At the DFT-r2SCAN level, orthorhombic copper germanium selenide shows a bulk modulus of 68 GPa.
According to r²SCAN+rVV10, LiBaCuSnS4 (I-4) has a bulk modulus of 48 GPa.
According to DFT (LDA), LiRhAl2 (Fm-3m, no. 225) has a bulk modulus of 137 GPa.
At the DFT-r2SCAN level, La2Mn3RhP4 (P-4m2, no. 115) shows a bulk modulus of 78 GPa.
According to DFT-r2SCAN, Ba3Sr4Ge13 (P3, no. 143) has a bulk modulus of 46 GPa.
At the r²SCAN+rVV10 level, RbNaNi2Ir2AlSi3 (P4mm, no. 99) shows a bulk modulus of 44 GPa.
At the DFT-r2SCAN level, Hf3VC4 (C2/m, no. 12) shows a bulk modulus of 254 GPa.
At the DFT-r2SCAN level, Co2W4O11Te2 (I4/mmm) shows a bulk modulus of 129 GPa.
At the DFT-r2SCAN level, Mg19TiO20 (Cmmm, no. 65) shows a bulk modulus of 167 GPa.
According to DFT-r2SCAN, FeCo3Ga4 (Im-3m, no. 229) has a bulk modulus of 144 GPa.
At the r²SCAN+U level, Gd7Cu16TiO32 (P1, no. 1) shows a bulk modulus of 164 GPa.
According to r²SCAN+U, BaMoO3 (P4/mmm) has a bulk modulus of 173 GPa.
At the DFT-r2SCAN level, ScRhTe (P63mc) shows a bulk modulus of 115 GPa.
At the DFT-r2SCAN level, Cu24Al7Sn (Pm-3m, no. 221) shows a bulk modulus of 148 GPa.
At the DFT-r2SCAN level, V3WO8 (Cmmm, no. 65) shows a bulk modulus of 236 GPa.
At the r²SCAN+rVV10 level, InAlAs2 (R3m, no. 160) shows a bulk modulus of 68 GPa.
According to r²SCAN+rVV10, Cs2Pd3Te4 (Fmmm) has a bulk modulus of 21 GPa.
According to r²SCAN+U, Sr4MnTi3O12 (Im-3m, no. 229) has a bulk modulus of 189 GPa.
At the DFT-PBEsol level, Ti6NiPd (Pm-3, no. 200) shows a bulk modulus of 146 GPa.
At the DFT-r2SCAN level, Rh5IrAs3 (Imm2, no. 44) shows a bulk modulus of 218 GPa.
At the r²SCAN+rVV10 level, LiAg2P3S9 (C2/m) shows a bulk modulus of 26 GPa.
At the DFT-r2SCAN level, SrPbYTaO6 (R3, no. 146) shows a bulk modulus of 119 GPa.
At the r²SCAN+rVV10 level, CaY2HfTe6 (C2/m, no. 12) shows a bulk modulus of 30 GPa.
According to DFT-PBEsol, Th3SiC (Cmcm, no. 63) has a bulk modulus of 93 GPa.